DFT results

compound, space group, functional, remark, result
YSc₃Zn₂, Pmc2₁, DFT (r2SCAN), -, elastic modulus c11 117 GPa; elastic modulus c12 43.0 GPa; elastic modulus c13 48.5 GPa; elastic modulus c22 108 GPa; elastic modulus c23 48.5 GPa; elastic modulus c33 85.0 GPa
MnRu5Ga4, P4/mmm, DFT (r2SCAN), "metallic, and in good metals electrons carry most of the heat", bulk/shear modulus ratio 2.01; longitudinal sound velocity vL 5.97 km s⁻¹; transverse wave speed cT 3.27 km s⁻¹; vm 3.64 km s⁻¹; Debye characteristic temperature 456 K; minimum lattice thermal conductivity 1.2 W m⁻¹ K⁻¹
Ti4SnTe8, F-43m, r2SCAN+rVV10, -, normalized first moment of the occupied Te 5s projected density of states about EF -11.36 eV; occupation n_5p per Te atom 4.4; normalized first moment of the occupied Te 5p projected density of states about EF -2.91 eV
Ni₄PdPt, Pmmm, DFT (r2SCAN), "metallic, and in good metals electrons carry most of the heat", bulk/shear modulus ratio 2.56; longitudinal sound velocity vL 5.14 km s⁻¹; transverse wave speed cT 2.61 km s⁻¹; vm 2.92 km s⁻¹; Debye characteristic temperature 377 K; minimum lattice thermal conductivity 1.1 W m⁻¹ K⁻¹